Calculated properties

## rhombohedral WS2
DD-r2SCANH with spin-orbit coupling results
calculated electronic band gap: 1.49 eV
experimental value: optical gap 2.07 eV (3R)